[ωB97M-V//ωB97X-D3(BJ)] gaseous Y(NCO)2, name: bis(isocyanato)yttrium (remark: not checked against measurements): adiabatic electron affinity = 1.65 eV
[r2SCAN-D4//ωB97X-D3(BJ)] gaseous ReO, name: rhenium monoxide (remark: not checked against measurements; a ground state's spin is unsure; lacks the spin-orbit correction; this method's vertical and adiabatic electronic energies are in an impossible order, so at least one is poor): adiabatic electron affinity = 1.62 eV
[PBE0-D3(BJ)//ωB97X-D3(BJ)] gaseous TaOF, name: fluorooxotantalum (remark: not checked against measurements; lacks much of the ion's spin-orbit lowering): adiabatic electron affinity = 1.59 eV
[B2GP-PLYP-D3(BJ)//ωB97X-D3(BJ)] gaseous MoCp, name: (cyclopentadienyl)molybdenum (remark: this method's mean absolute error is over its lab check's limit): adiabatic electron affinity = 0.95 eV
[PBE0-D3(BJ)//ωB97X-D3(BJ)] gaseous ZrF4(NCMe), name: (acetonitrile)tetrafluorozirconium (remark: not checked against measurements; the ion may have a lower form): adiabatic electron affinity (the anion is rearranged) = 0.78 eV
[r2SCAN-D4//ωB97X-D3(BJ)] gaseous PH2(hmds), name: (bis(trimethylsilyl)amino)phosphine (remark: not checked against measurements; the ion is at best metastable): adiabatic electron affinity (the anion is in loosely held pieces) = -0.14 eV, anion vertical detachment energy (the anion is in loosely held pieces) = 2.18 eV
[B2GP-PLYP-D3(BJ)//ωB97X-D3(BJ)] gaseous Fe(CO)4(PMe3), name: tetracarbonyl(trimethylphosphine)iron (remark: not checked against measurements; the double hybrid and the other functionals disagree; spin-contaminated): adiabatic electron affinity (the anion is in loosely held pieces) = -1.83 eV
[r2SCAN-D4//ωB97X-D3(BJ)] gaseous MnCp(CO)(SMe2), name: carbonyl(cyclopentadienyl)(dimethyl sulfide)manganese (remark: not checked against measurements; a ground state's spin is unsure): adiabatic electron affinity (the anion is in loosely held pieces) = 0.25 eV, anion vertical detachment energy (the anion is in loosely held pieces) = 1.38 eV